We ran MACE-MPA-0 (machine-learned potential) on ZnBi$_{2}$O$_{6}$ (No. 162) and found that its average volume per atom is 13.5 Å^3/atom.